DFT results

At the PBE0 level, ScAl2N3 (P3m1) (+1% (0001) biaxial strain) shows a calculated energy band gap of 4.92 eV.
According to RPBE, PdPtCo2O4 (C2/m) has a calculated energy band gap of 0.00 eV.